First-principles data

hybrid DFT (HSE06) run on TlMnAs₃S₆ (P31c) finished: calculated band gap = 2.48 eV
r2SCAN+U+rVV10 shifted to the HSE06 gap run on Tl₂SrVCl₆ (R3̄) finished: refractive index at long wavelengths = 1.88, electronic permittivity = 3.54, refractive index at 589 nm = 1.93, birefringence at long wavelengths = 0.020, birefringence at 589 nm = 0.022, Abbe number = 28
DFT (r2SCAN) run on HfTiPd₄Zn₂ (P4/mmm) finished: mean Bader charge (Hf) = 1.81 e, mean Bader charge (Ti) = 1.54 e, mean Bader charge (Pd) = -0.95 e, mean Bader charge (Zn) = 0.23 e
DFT (r2SCAN) run on CaMn₂C₂ (Fddd) finished: unscreened plasma energy of free electrons = 2.14 eV, least unscreened plasma energy over polarisations = 2.06 eV, lowest plasmon = 13.31 eV, sunlight absorbed by an opaque piece = 55 %, daylight through a 10 nm film = 36 %, width of hyperbolic range = 0.00 eV
hybrid DFT (HSE06) run on Pd₃Se₂S (P4₂/mbc) finished: calculated band gap = 1.11 eV
DFT (r2SCAN) run on BaFeIrP₂ (I4̄m2) finished: nearest neighbours (Fe–P) = 2.31 Å, nearest neighbours (Ir–P) = 2.31 Å, nearest neighbours (Ba–P) = 3.40 Å
DFT (r2SCAN) run on LiBaMnS₃ (P2₁/m) finished: volume = 21.7 Å³/atom
r2SCAN+rVV10 run on Ba₂Au₄SnBi₃ (P4̄m2) finished: nearest neighbours (Au–Bi) = 2.79 Å, nearest neighbours (Au–Sn) = 2.85 Å, nearest neighbours (Ba–Au) = 3.65 Å